[hybrid DFT (HSE06)] α-AlF3 [R-3c], S on F's site (remark: not checked against measurements): spectral width of the emission at room temperature (h⁺ capture, initial q = -1) = 0.82 eV
[PBE0-D3(BJ)//ωB97X-D3(BJ)] gas-phase dissociative ionization e⁻ + GeH(OMe)2 → GeH(OMe) + OCH3⁺ (rearranged) + 2 e⁻ (remark: not checked against measurements): 0 K thermochemical threshold energy = 9.44 eV
[harmonic transition-state theory on optB88-vdW//rev-vdW-DF2] reaction Mo(CH2CHCH2)Cp(CO)2* → MoCp(CO)2* + CH2CHCH2* on Mo(110) precovered with 1.7 CH2CHCH2 per nm², 1.75 nm² of surface per periodic cell (remark: the same calculation in rev-vdW-DF2 missed its lab check on clean surfaces' barriers; may be too fast, as any rise to the separated fragments isn't counted): log₁₀ of the reaction probability per gas-surface collision at 300 °C, without blocking by the layer = 0.0
[hybrid DFT (HSE06)] α-quartz silica, defect pair of P replacing Si and an O vacancy (P_Si–V_O), charge 0, spin 1/2, about C1 symmetry, nucleus: O with 1 Si at 1.62 Å and 1 P at 1.64 Å, 4.11 Å from the atom with the most spin: oxygen-17 hyperfine interaction tensor eigenvalue closest to zero = -74.5 MHz, intermediate-magnitude principal value of the ¹⁷O hyperfine tensor = -76.1 MHz, oxygen-17 hyperfine interaction tensor eigenvalue farthest from zero = -122 MHz, A_iso^core(¹⁷O) = 11.0 MHz
[r²SCAN+rVV10 on rescaled rev-vdW-DF2 geometries] substitutional Pt at the Ni site 1.4 Å below the Al-terminated NiAl(100) surface (remark: the same calculation in rev-vdW-DF2 missed its lab check on pure metals; the clean slab may be magnetic): reaction energy for substituting Pt for Ni, consuming solid Pt and forming ferromagnetic solid Ni = -0.67 eV
[r²SCAN ΔSCF on r²SCAN+rVV10 geometries] hydroxylated α-Al2O3(0001) (15.3 bridging OH/nm²), surface O atom (bonded to H and 2 Al, and to Si of the adsorbate; donating 2 H bonds to O; 0.1 Å above the adsorbate-free surface's top heavy atom) beside intact adsorbed SiH2, adsorption density 0.73 nm⁻² (remark: its lab check passed, but had no case like this): binding energy Eb of the oxygen 1s level with respect to the vacuum level of the surface without adsorbates (calibrated to one measured line) = 536.66 eV, O 1s binding energy shift relative to the substrate peak = 2.42 eV, initial-state component of the O 1s binding energy shift with respect to the substrate line = 2.07 eV, relaxation contribution to the O 1s chemical shift with respect to the substrate peak = 0.35 eV
[ωB97X-D3(BJ)] gaseous Ti(NMe2), name: (dimethylamido)titanium (remark: a ground state's spin is unsure): Hirshfeld charge on Ti = 0.23 e, dimethylamido ligand charge (Hirshfeld) = -0.23 e, Hirshfeld spin on Ti = 2.93, Hirshfeld spin population on the dimethylamido ligand = 0.07
[hybrid DFT (HSE06)] tetragonal P42/nmc ZrO2 with Ca substituting 9.38% of the cation sites and charge-compensating vacancies on 4.69% of the O sites, σ = 0, single SQS configuration, Zr29Ca3O61 (remark: not checked against measurements; the tetragonal cell is distorted, and is tetragonal only on average): calculated electronic band gap (counting any defect levels) = 5.65 eV
[DFT (r2SCAN)] amorphous InGaZnO4 with a low mass density of 5.53 g cm⁻³, Ga atom (neighbours O at 1.84, 1.87 and 1.87 Å; H at 1.56 Å; nearest metal Zn at 3.14 Å; 1.56 Å from the defect) at an O vacancy holding one H (charge -1; as H on metal; the missing O was bonded to 1 In and 2 Ga; nearest metals Ga at 1.6 Å, In at 2.3 Å, Ga at 2.6 Å, Zn at 3.5 Å and Ga at 3.5 Å) (remark: such values missed their lab check; a learned potential made the glass; metals trap two of the electrons, and in HSE06 such forms are almost never as stable as charge +1; includes a lasting rearrangement of the glass): ⁷¹Ga QCC (C_Q) = -20.5 MHz, quadrupolar asymmetry = 0.64
[DFT (r2SCAN)] zincblende gallium arsenide, interstitial Ir (Ir_i), M_tot = 2 μ_B at q = +1, M_tot = 1 μ_B at q = 0, metastable state at q = +1 (remark: the spin is unsure): ΔQ (+1/0) = 5.17 amu^½ Å, maximum atomic displacement between charge states +1 and 0 = 0.30 Å
[r²SCAN-D4//ωB97X-D3(BJ)] gaseous CH2FCl, name: chlorofluoromethane (remark: not checked against measurements; not a one-electron transition, so may not be a spectrum's first strong band): anion VDE (anion is a weakly bound complex of fragments) = 3.56 eV
[hybrid DFT (HSE06)] rutile tin dioxide [P4_2/mnm, tetragonal], Ni replacing Sn (Ni_Sn) (remark: this method missed its lab check): lowest stable charge state = -2 e